First-principles data

When Y2ScZr3N6 (C2/m) is calculated with DFT (r2SCAN), the Im ε_inter at ħω = 0.5 eV is 13, the Im ε_inter at ħω = 0.75 eV is 4.5, the Im ε_inter at ħω = 1 eV is 2.9, the Im ε_inter at ħω = 1.25 eV is 1.8, the Im ε_inter at ħω = 1.5 eV is 1.2 and the Im ε_inter at ħω = 2 eV is 0.52.
We ran DFT (r2SCAN) on the Cu-Ag-Zn-Al compound Cu2AgZn2Al2 (#12) and found that its Im ε_inter at ħω = 3 eV is 9.4 and its Im ε_inter at ħω = 5 eV is 5.2.
When the Ca-Ni-Al compound Ca2NiAl3 (#194) is calculated with DFT (r2SCAN), the Im ε_inter at ħω = 3 eV is 12 and the Im ε_inter at ħω = 5 eV is 5.7.
We ran DFT (r2SCAN) on the La-Pt-Au compound La2PtAu3 (#25) and found that its Im ε_inter at ħω = 0.5 eV is 41, its Im ε_inter at ħω = 0.75 eV is 30, its Im ε_inter at ħω = 1 eV is 21, its Im ε_inter at ħω = 1.25 eV is 18, its Im ε_inter at ħω = 1.5 eV is 15 and its Im ε_inter at ħω = 2 eV is 9.1.
When the Ca-Cu-Au compound Ca2Cu5Au12 (#166) is calculated with DFT (r2SCAN), the Im ε_inter at ħω = 0.5 eV is 89, the Im ε_inter at ħω = 0.75 eV is 38, the Im ε_inter at ħω = 1 eV is 23, the Im ε_inter at ħω = 1.25 eV is 22, the Im ε_inter at ħω = 1.5 eV is 17 and the Im ε_inter at ħω = 2 eV is 7.9.
When the Nd-Au-Al compound NdAu3Al7 (#167) is calculated with DFT (r2SCAN), the Im ε_inter at ħω = 3 eV is 22 and the Im ε_inter at ħω = 5 eV is 7.0.
When La4GaSbN (#63) is calculated with r2SCAN+rVV10, the Im ε_inter at ħω = 0.5 eV is 37, the Im ε_inter at ħω = 0.75 eV is 31, the Im ε_inter at ħω = 1 eV is 22, the Im ε_inter at ħω = 1.25 eV is 19, the Im ε_inter at ħω = 1.5 eV is 15 and the Im ε_inter at ħω = 2 eV is 12.
We ran DFT (r2SCAN) on Ti3Co2Sn3 (P-62m) and found that its Im ε_inter at ħω = 0.5 eV is 56, its Im ε_inter at ħω = 0.75 eV is 49, its Im ε_inter at ħω = 1 eV is 40, its Im ε_inter at ħω = 1.25 eV is 29, its Im ε_inter at ħω = 1.5 eV is 25 and its Im ε_inter at ħω = 2 eV is 23.
We ran DFT (r2SCAN) on the Ti-Zn compound TiZn4 (#74) and found that its Im ε_inter at ħω = 0.5 eV is 48, its Im ε_inter at ħω = 0.75 eV is 40, its Im ε_inter at ħω = 1 eV is 31, its Im ε_inter at ħω = 1.25 eV is 26, its Im ε_inter at ħω = 1.5 eV is 24 and its Im ε_inter at ħω = 2 eV is 17.
We ran DFT (r2SCAN) on ordered Sr0.5Ca0.5Rh2 (#216) and found that its Im ε_inter at ħω = 3 eV is 9.2 and its Im ε_inter at ħω = 5 eV is 5.3.
We ran DFT (r2SCAN) on Zr3IrGa3 (Cmcm) and found that its Im ε_inter at ħω = 0.5 eV is 72, its Im ε_inter at ħω = 0.75 eV is 45, its Im ε_inter at ħω = 1 eV is 32, its Im ε_inter at ħω = 1.25 eV is 28, its Im ε_inter at ħω = 1.5 eV is 24 and its Im ε_inter at ħω = 2 eV is 17.
When the Ag-In compound AgIn2 (#225) is calculated with DFT (r2SCAN), the Im ε_inter at ħω = 0.5 eV is 24, the Im ε_inter at ħω = 0.75 eV is 29, the Im ε_inter at ħω = 1 eV is 22, the Im ε_inter at ħω = 1.25 eV is 27, the Im ε_inter at ħω = 1.5 eV is 40 and the Im ε_inter at ħω = 2 eV is 20.
When ThCr2Si2-type NdCo2Si2 is calculated with DFT (r2SCAN), the Im ε_inter at ħω = 3 eV is 11 and the Im ε_inter at ħω = 5 eV is 7.8.
We ran DFT (r2SCAN) on HfRhIrZn (F-43m) and found that its Im ε_inter at ħω = 0.5 eV is 70, its Im ε_inter at ħω = 0.75 eV is 60, its Im ε_inter at ħω = 1 eV is 47, its Im ε_inter at ħω = 1.25 eV is 40, its Im ε_inter at ħω = 1.5 eV is 32 and its Im ε_inter at ħω = 2 eV is 16.
When Hf6NiAs2 (P-62m) is calculated with DFT (r2SCAN), the Im ε_inter at ħω = 0.5 eV is 40, the Im ε_inter at ħω = 0.75 eV is 29, the Im ε_inter at ħω = 1 eV is 26, the Im ε_inter at ħω = 1.25 eV is 25, the Im ε_inter at ħω = 1.5 eV is 28 and the Im ε_inter at ħω = 2 eV is 22.
When the Sc-Pt-Cu compound ScPt2Cu (#139) is calculated with DFT (r2SCAN), the Im ε_inter at ħω = 0.5 eV is 3.9, the Im ε_inter at ħω = 0.75 eV is 12, the Im ε_inter at ħω = 1 eV is 15, the Im ε_inter at ħω = 1.25 eV is 25, the Im ε_inter at ħω = 1.5 eV is 31 and the Im ε_inter at ħω = 2 eV is 26.